zinc metatitanate [Cmc2_1, #36], (0 1 0) facet, 13.7 Å film / WC (remark: doubtful: it includes the strain energy of another functional's geometry) / E_surf: 0.75 J/m^2
Pt2Ag3 [I4/mmm, #139], (1 0 1) facet, 8.3 Å film / SevenNet-l3i5 (machine-learned potential) / E_surf: 1.28 J/m^2
Ta6Mo [R-3, #148], (10-10) facet, 10.5 Å film / HISS (remark: doubtful: it includes the strain energy of another functional's geometry) / E_surf: 3.15 J/m^2
V2Ni3 [Cmcm, #63], (1 0 0) facet, 12.6 Å film / DFT (PBEsol) / E_surf: 3.00 J/m^2
ordered Mg0.2Cd0.4Hg0.4Te [Imm2, #44], (0 1 0) facet, 9.2 Å film / PET-OMAD-S (machine-learned potential) / E_surf: 0.23 J/m^2
Sr2AuIn3 [Cm], (010) surface, 7.3 Å film / PBEsol+D3(BJ) (remark: doubtful: it includes the strain energy of another functional's geometry) / E_surf: 1.14 J/m^2
Sc5RuPd4 [P4/mmm, #123], (1 1 0) facet, 6.9 Å film / DFT (PBEsol) / E_surf: 1.54 J/m^2
ordered Zr0.5Ti0.5B2 [P6/mmm, #191], (11-20) facet, 6.2 Å film / DFT (PBEsol) / E_surf: 3.99 J/m^2
V3Mo2Rh [P4/mmm, #123], (1 1 0) facet, 8.6 Å film / WC (remark: doubtful: it includes the strain energy of another functional's geometry) / E_surf: 2.77 J/m^2
SrHN [I4mm], (110) surface, 7.9 Å film / r2SCAN+SOC (remark: doubtful: this method may have relaxed the cell to another structure than the given one) / E_surf: 0.26 J/m^2
Ca2CdSb2 [Pnma], (010) surface, 9.2 Å film / SevenNet-l3i5+D3(BJ) (machine-learned potential) / E_surf: 0.89 J/m^2
MgSi2O5 [Cmcm], (001) surface, 4.8 Å film / r2SCAN meta-GGA / E_surf: 0.99 J/m^2
half-Heusler ScNiSb, (1 1 0) facet, 12.8 Å film / LAK (remark: doubtful: it includes the strain energy of another functional's geometry) / E_surf: 1.37 J/m^2
LaPdGa2Si [Imm2, #44], (0 1 0) facet, 12.6 Å film / optB88-vdW (remark: doubtful: it includes the strain energy of another functional's geometry) / E_surf: 1.15 J/m^2
Hf3Si [Pm-3m, #221], (1 1 1) facet, 12.2 Å film / r2SCAN+SOC (remark: doubtful: it includes the strain energy of another functional's geometry) / E_surf: 1.75 J/m^2
RhPdBi4 [P4/mmm, #123], (1 0 1) facet, 7.7 Å film / PET-MAD-S 1.6 (machine-learned potential) / E_surf: 0.50 J/m^2
HfPdCuSi2 [I-4m2, #119], (1 0 0) facet, 7.5 Å film / DFT-LDA (remark: doubtful: it includes the strain energy of another functional's geometry) / E_surf: 2.10 J/m^2
Al4HfZr2C6 [R-3m, #166], (10-11) facet, 8.6 Å film / r2SCAN meta-GGA / E_surf: 2.79 J/m^2
CoPtCu4 [P-3m1, #164], (11-20) facet, 7.8 Å film / BEEF-vdW (remark: doubtful: it includes the strain energy of another functional's geometry) / E_surf: 1.62 J/m^2
Ti2TaCo3 [Imma, #74], (0 0 1) facet, 5.9 Å film / EAM (force field) / E_surf: 2.11 J/m^2
MgPd2Cu [Fm-3m, #225], (1 1 0) facet, 10.7 Å film / r2SCAN meta-GGA / E_surf: 1.42 J/m^2
LaPt4Zn2Al [R-3m, #166], (10-10) facet, 3.7 Å film / DFT (PBEsol) / E_surf: 1.44 J/m^2
Ca4AgCuN2 [Amm2], (010) surface, 3.5 Å film / PET-OMAD-S (machine-learned potential) / E_surf: 0.85 J/m^2
ZrNH [F-43m, #216], (1 1 0) facet, 3.5 Å film / r2SCAN+SOC (remark: doubtful: it includes the strain energy of another functional's geometry) / E_surf: 1.22 J/m^2
ordered InTe0.4Se0.4S0.2 [R3m, #160], (11-20) facet, 8.3 Å film / DFT (PBEsol) / E_surf: 0.28 J/m^2
HfAuAl [P63/mmc], (11-20) surface, 8.9 Å film / SCAN+rVV10 (remark: doubtful: it includes the strain energy of another functional's geometry) / E_surf: 2.14 J/m^2
Pt2Ni2Cu5Al [C2, #5], (1 0 0) facet, 6.3 Å film / HISS (remark: doubtful: it includes the strain energy of another functional's geometry) / E_surf: 1.58 J/m^2
Ir3Cu2 [R-3m, #166], (10-11) facet, 6.9 Å film / HSE06 hybrid DFT (remark: doubtful: it includes the strain energy of another functional's geometry) / E_surf: 2.48 J/m^2
La2Rh2Au [P4/mbm], (100) surface, 11.1 Å film / DFT (PBEsol) / E_surf: 1.27 J/m^2
Fe6CoPt2Ni [P4mm], (110) surface, 3.8 Å film / HSE06 hybrid DFT (remark: doubtful: it includes the strain energy of another functional's geometry) / E_surf: 2.07 J/m^2
NbSiSb [P4/nmm, #129], (1 0 1) facet, 6.6 Å film / PET-MAD-S 1.6 (machine-learned potential) / E_surf: 1.67 J/m^2
LaScZn2 [P4/mmm, #123], (1 1 0) facet, 9.7 Å film / r2SCAN+SOC / E_surf: 1.04 J/m^2